DFT results

1. PtPd2Te3Se3, neutral Se vacancy in a sheet, 36-atom cell: HSE06 calculated widest gap near the Fermi level 0.461 eV, calculated gap between filled and empty levels 0.461 eV
2. Al₃Ga₄Sb₇ in No. 146, neutral Al-on-Sb antisite (next to 1 Al and 3 Ga), 28 atoms per supercell, pure elements as reference: BLYP (remark: doubtful: it includes the strain energy of another functional's geometry) defect formation energy 1.10 eV
3. La2YO3 in P-3m1, neutral Y-on-La antisite, 24-atom cell, from the pure elements: BEEF-vdW (remark: doubtful: it includes the strain energy of another functional's geometry) defect formation energy 0.21 eV
4. ClH₂La, neutral Cl-site vacancy in a sheet, supercell of 72 atoms: WC (remark: doubtful) electron affinity 3.83 eV
5. Al₂Fe₃Si in No. 164, Zn-on-Si substitution, 1 out of 9: r2SCAN (remark: doubtful) density of states within about 0.4 eV of the Fermi level 0.562 states/eV per atom, spin polarisation near the Fermi level -32.56 %, net spin moment of the cell 16.4 μB, largest spin moment on one atom 1.959 μB
6. cubic lithium iodide: r2SCAN+rVV10 energy of formation -1.57 eV per atom [experiment: formation enthalpy -271 kJ/mol, or -1.4 eV/atom (cubic)]
7. Cu₂Se₂SnTe₂Zn in No. 42: r2SCAN lattice constant a 8.317 Å, lattice constant b 8.424 Å, lattice constant c 11.81 Å, density 5.815 g/cm³, mean distance to the nearest neighbour 2.498 Å, mean distance from Se to its 4 nearest neighbours 2.500 Å
8. Si₉Sn in No. 82, neutral Si-site vacancy (site 2 of 3), supercell of 30 atoms: r2SCAN mean outward shift of the defect site's first shell of neighbours -0.310 Å, largest shift of a host atom 1.032 Å